DFT results

crystal	symmetry	system	functional	remark	result
Mg<sub>9</sub>Si<sub>5</sub>	No. 176	Ga dopant on a Si site (site 2 of 3), sublattice concentration 1/10	r²SCAN+SOC	-	electronic density of states near the Fermi level (within about 0.4 eV) 0.197 states/eV per atom
Sr2IrPt3Al4	C222	-	DFT (PBEsol)	-	electronic density of states near the Fermi level (within about 0.4 eV) 0.460 states/eV per atom
LaPtAs	No. 194	neutral interstitial B atom, calculated in a cell of 24 atoms	DFT (PBEsol)	-	electronic density of states near the Fermi level (within about 0.4 eV) 0.372 states/eV per atom
Ti<sub>4</sub>Nb<sub>4</sub>Mo<sub>4</sub>CoCu<sub>3</sub>	No. 215	-	AM05	-	electronic density of states near the Fermi level (within about 0.4 eV) 0.905 states/eV per atom; spin polarisation near the Fermi level -0.77 %; highest spin moment of any atom 0.638 Bohr magnetons
CuAl5	P4/mmm	Ga substituting for Al (site 1 of 3), 1 in 20	hybrid DFT (HSE06)	-	electronic density of states near the Fermi level (within about 0.4 eV) 0.293 states/eV per atom
Mg<sub>3</sub>In	No. 194	-	rVV10	-	electronic density of states near the Fermi level (within about 0.4 eV) 0.440 states/eV per atom
CeMnSi	No. 129	Ge dopant on a Si site, sublattice concentration 1/8	r²SCAN+SOC	-	electronic density of states near the Fermi level (within about 0.4 eV) 1.748 states/eV per atom
La<sub>2</sub>Ir<sub>2</sub>AlGa<sub>2</sub>	No. 8	-	DFT (r2SCAN)	-	electronic density of states near the Fermi level (within about 0.4 eV) 0.555 states/eV per atom; arithmetic mean of the Voigt and Reuss shear moduli 38.75 GPa; VRH Young's modulus 103.6 GPa; La<sub>2</sub>Ir<sub>2</sub>Al<sub>3</sub>–La<sub>2</sub>Ir<sub>2</sub>Ga<sub>3</sub> mixing energy (C2/m endmembers as reference) 4.106 meV per atom; ν<sub>H</sub> 0.337; isotropic aggregate V<sub>P</sub> 4.078 km s⁻¹
Sc<sub>2</sub>Rh<sub>4</sub>ZnGe	No. 12	-	DFT (r2SCAN)	doubtful: the average over energy may be far from the value at the Fermi level itself, and can even change the other way	electronic density of states near the Fermi level (within about 0.4 eV) 0.238 states/eV per atom
Ca<sub>2</sub>RhPdN	No. 123	-	HISS	-	electronic density of states near the Fermi level (within about 0.4 eV) 0.321 states/eV per atom
BaMg<sub>2</sub>InGa	No. 107	neutral Ba-on-Mg antisite, calculated in a cell of 25 atoms	HSEsol	-	electronic density of states near the Fermi level (within about 0.4 eV) 0.427 states/eV per atom
MnFe2Al	F-43m	neutral Fe vacancy (next to 4 Fe and 4 Mn), 32-atom cell	hybrid DFT (HSE06)	-	electronic density of states near the Fermi level (within about 0.4 eV) 0.357 states/eV per atom; spin polarisation near the Fermi level -9.18 %; M<sub>tot</sub> per cell 29.12 Bohr magnetons; highest spin moment of any atom 3.818 Bohr magnetons
CaMg6Cu6	C2/m	neutral Cu vacancy (site 1 of 2), 26-atom cell	r²SCAN+D3(BJ)	-	electronic density of states near the Fermi level (within about 0.4 eV) 0.392 states/eV per atom
strontium triarsenide (SrAs<sub>3</sub>)	No. 12	Ge dopant on an As site (6-fold site), doped with 8.33% germanium	optB88-vdW	-	electronic density of states near the Fermi level (within about 0.4 eV) 0.165 states/eV per atom
Ta<sub>3</sub>NbTi<sub>2</sub>C<sub>6</sub>	No. 156	-	r²SCAN-L	-	electronic density of states near the Fermi level (within about 0.4 eV) 0.331 states/eV per atom
Ca<sub>2</sub>Zn<sub>3</sub>Ga<sub>4</sub>Si	No. 21	Sn dopant on a Ga site (site 3 of 3), sublattice concentration 1/12	r²SCAN+SOC	-	electronic density of states near the Fermi level (within about 0.4 eV) 0.246 states/eV per atom
Sc<sub>8</sub>P<sub>3</sub>S<sub>4</sub>O	No. 166	I dopant on a S site (site 1 of 2), sublattice concentration 1/8	OFR2	-	electronic density of states near the Fermi level (within about 0.4 eV) 0.440 states/eV per atom
Ti<sub>5</sub>C<sub>3</sub>P<sub>2</sub>	No. 166	neutral Ti vacancy (site 3 of 3), calculated in a cell of 40 atoms	DFT (PBEsol)	-	electronic density of states near the Fermi level (within about 0.4 eV) 0.424 states/eV per atom
A15 V<sub>3</sub>Ir	-	Sb dopant on a vanadium site, sublattice concentration 1/24	DFT (r2SCAN)	-	electronic density of states near the Fermi level (within about 0.4 eV) 0.745 states/eV per atom
NbWS<sub>3</sub>Se	No. 6	-	HSE06+D3(BJ)	-	electronic density of states near the Fermi level (within about 0.4 eV) 0.299 states/eV per atom
PdCu2Se4	Imma	neutral Pd vacancy, 28-atom cell	DFT (r2SCAN)	-	electronic density of states near the Fermi level (within about 0.4 eV) 0.521 states/eV per atom
Sr<sub>3</sub>NiAl<sub>3</sub>Ge<sub>2</sub>	No. 189	-	DFT-LDA	-	electronic density of states near the Fermi level (within about 0.4 eV) 0.477 states/eV per atom
Ti<sub>2</sub>Nb<sub>3</sub>MoSi<sub>2</sub>	No. 5	-	EV93	-	electronic density of states near the Fermi level (within about 0.4 eV) 1.114 states/eV per atom
RuPt<sub>2</sub>NiAl<sub>4</sub>	No. 139	neutral Ru-on-Al antisite, calculated in a cell of 32 atoms	SOGGA	-	electronic density of states near the Fermi level (within about 0.4 eV) 0.388 states/eV per atom